Computed values

At the DFT (PBEsol) level, nickel manganese antimonide (Ni2MnSb) in Pm-3m, no. 221 (ε_biax = -3.6% in the (001) plane) shows a ρ of 8.984 g/cm³, a nearest-neighbor distance averaged over all atoms of 2.518 Å, a shortest Ni–X distance (X in the first shell) of 2.423 Å, a largest Ni–ligand distance in the first coordination shell of 2.945 Å and a (001) out-of-plane strain of 5.872 %.
At the DFT (PBEsol) level, Pd3Au2In2 in C2/m (on the lattice of Pd3Cu2In2) shows a nearest-neighbor distance averaged over all atoms of 2.664 Å and an average of the 12 shortest interatomic distances from the Au site of 2.782 Å.
According to HSEsol, Sr4Sb2Se in I4/mmm, no. 139 has a volume of 38 A^3/atom.
According to PET-OMAD-S (machine-learned potential), Zr2Ti4TaMoGe4 in I4mm has a bulk modulus B of 146 GPa.
According to MACE-MPA-0 (machine-learned potential), Pd6Pt in C2/m (on the lattice of Rh6Pt) has a bulk modulus B of 250 GPa.
According to DFT (r2SCAN), strontium iridium bismuth oxide (Sr2IrBiO6) in P-1, no. 2 (remark: not the ground state; doubtful) has a volume of 14 A^3/atom.
At the HSEsol level, C10H22MnN4O16P4 in P-1, no. 2 (under 7.5 GPa pressure) shows a maximum atom-resolved spin moment of 4.352 Bohr magnetons.
According to DFT (PBEsol), intermetallic PtZn7 in Fm-3m, no. 225 (remark: without LO-TO splitting) has a highest optical phonon frequency at Γ of 216 cm⁻¹.